First-principles data

At the PBEsol+SOC level, C4H8CuN2O4 in P21/c, No. 14 shows a net magnetic moment of 0.05 μB per atom.
According to r2SCAN+D3(BJ), rhenium hexafluoride (ReF6) in R-3, No. 148 (at 1 GPa) has a net magnetic moment of 0.14 μB per atom.
At the HSE06 hybrid DFT level, PuAl3 in Pm-3m (+3% biaxial strain in the (001) plane) shows a net magnetic moment of 0.00 μB per atom.
According to PBEsol+SOC, Pt2Ni in Cmcm, No. 63 has a net magnetic moment of 0.33 μB per atom.
According to TM, VMo3S7Se in P3m1, No. 156 (on the lattice of VSn3S7Se) has a net magnetic moment of 0.43 μB per atom.
At the r2SCAN+rVV10 level, MnBPb in P21/m shows a net magnetic moment of 1.24 μB per atom.
According to optB86b-vdW, WTiCrC3 in P3m1, No. 156 has a net magnetic moment of 0.08 μB per atom.
At the BLYP level, TaMnCo2 in P4/mmm, No. 123 (spins parallel) shows a net magnetic moment of 0.48 μB per atom.